First-principles data

compound  symmetry  system  measured  theory  remark  highest optical phonon frequency at Γ [cm-1]
cubic ZrScBa<sub>2</sub>O<sub>6</sub>  Fm-3m, #225  -  -  GGA-PBEsol  without LO-TO splitting  745
rhombohedral Al<sub>3</sub>ZnTi<sub>2</sub>  R-3m, #166  -  -  HISS  doubtful: a missing or small moment may come from starting with too little spin, or none; without LO-TO splitting  553
beta-GaS  P63/mmc  +2% uniaxial strain along [11-20]  unstrained GaS (β, P63/mmc): highest zone-centre phonon 360.6 cm⁻¹ (single crystal, 298 K, A1g, highest Raman-active mode, Raman scattering)  rVV10  without LO-TO splitting  338
monoclinic Cd<sub>3</sub>ZnMg<sub>2</sub>Se<sub>3</sub>Te<sub>3</sub>  Cm, #8  -  -  PET-MAD-S 1.6 (machine-learned potential)  without LO-TO splitting  256
cubic RhNa<sub>2</sub>  Fm-3m, #225  at 4 GPa  -  CHGNet 0.3.0 (machine-learned potential)  without LO-TO splitting  215
trigonal ScCaLiF<sub>6</sub>  P3, #143  -  -  HSE06  without LO-TO splitting  463
tetragonal GaRhSr  P4/nmm, #129  +1.5% biaxial strain in the (001) plane  -  HSE06  without LO-TO splitting  219
orthorhombic AlScBa<sub>2</sub>O<sub>5</sub>  Imma, #74  -  -  GGA-PBEsol  without LO-TO splitting  831
hexagonal AlMoTi<sub>2</sub>C<sub>2</sub>  P6<sub>3</sub>mc, #186  -  -  GGA-PBEsol  without LO-TO splitting  693
tetragonal InAgSiSe<sub>4</sub>  I-4, #82  -  -  r²SCAN  without LO-TO splitting  409
orthorhombic Hg<sub>3</sub>ZnS<sub>4</sub>  Amm2, #38  -  -  BEEF-vdW  without LO-TO splitting  284
In4BiSb3  P-43m  +2.4% uniaxial strain along [001]  -  r²SCAN  without LO-TO splitting  167
Sr2CdSb2  Cmc21  -  -  PET-MAD-S 1.6 (machine-learned potential)  without LO-TO splitting  160
tetragonal TiSiC<sub>2</sub>  P-4m2, #115  -  -  GGA-PBEsol  without LO-TO splitting  762
2H delafossite CuYO<sub>2</sub>  -  -1.6% uniaxial strain along [0001]  -  GGA-PBEsol  without LO-TO splitting  750
trigonal HgCd<sub>3</sub>STe<sub>3</sub>  P3m1, #156  -  -  PET-MAD-S 1.6 (machine-learned potential)  without LO-TO splitting  261